Simulation summary

We ran r2SCAN+rVV10 on La6Bi2Sb3Te (space group C2/m) and found that its tellurium 5s band centre (filled states only, Fermi level at zero) is -11.89 eV, its electron occupation of the 5p subshell per tellurium atom is 4.5 and its tellurium 5p band centre (filled states only, Fermi level at zero) is -3.64 eV. We ran r2SCAN+U on YNi7O12 (space group Im-3) and found that its heat of formation is -1.30 eV/atom. When NiCuZnGa (space group P4mm) is calculated with r²SCAN, the volume per atom is 12.2 Å^3/atom. When La2Te3 (space group R-3c, #167) is calculated with r2SCAN+rVV10, the average partial charge on lanthanum by Bader partitioning is 1.78 e and the average partial charge on tellurium by Bader partitioning is -1.19 e. When ScMgPdAg (space group F-43m, #216) is calculated with r²SCAN (remark: metallic, and in good metals electrons carry most of the heat), the bulk/shear modulus ratio is 3.01, the longitudinal wave velocity is 4.57 km/s, the vt is 2.20 km/s, the mean sound velocity vm is 2.47 km/s, the Debye temperature (ΘD) is 281 K and the minimum lattice thermal conductivity κ_min is 0.73 W m-1 K-1. When La2Pt3GaSn4 (space group P-4m2, #115) is calculated with r²SCAN, the unscreened Drude plasma energy is 4.21 eV, the smallest eigenvalue of the unscreened plasma frequency tensor is 2.52 eV, the lowest plasmon energy is 13.11 eV, the plasmonic quality factor −ε1/ε2 at 633 nm is 0.04, the solar-weighted absorptance of an optically thick sample is 43 % and the luminous transmittance of a 10 nm thick film is 27 %. We ran r²SCAN on LaMnCo2 (space group R-3m) and found that its minimum Mn–Co interatomic distance is 2.47 Å and its minimum La–Co interatomic distance is 2.74 Å. When CsClO3 (space group R3m, #160) is calculated with r²SCAN, the bulk elastic modulus is 18 GPa. When LaCo3B2 (space group P6/mmm) is calculated with r²SCAN, the volume per atom is 11.4 Å^3/atom. When AmMgH4 (space group Cmc21, #36) is calculated with r²SCAN, the electron occupation of the 6d subshell per americium atom is 2.0, the americium 6d band centre (filled states only, Fermi level at zero) is -4.82 eV, the electron occupation of the 5f subshell per americium atom is 6.8, the americium 5f band centre (filled states only, Fermi level at zero) is -0.77 eV, the electron occupation of the 1s subshell per hydrogen atom is 1.3 and the hydrogen 1s band centre (filled states only, Fermi level at zero) is -5.10 eV. We ran r2SCAN+rVV10 on In3AlSb4 (space group I-42m) and found that its electron occupation of the 5p subshell per antimony atom is 3.5 and its occupied Sb 5p band centre relative to the VBM is -2.54 eV. We ran r²SCAN on Sc4AlSnN2 (space group P-6m2, #187) and found that its stiffness matrix element C11 is 228 GPa, its stiffness matrix element C12 is 62.6 GPa, its stiffness matrix element C13 is 55.2 GPa, its stiffness matrix element C33 is 235 GPa and its stiffness matrix element C44 is 79.2 GPa.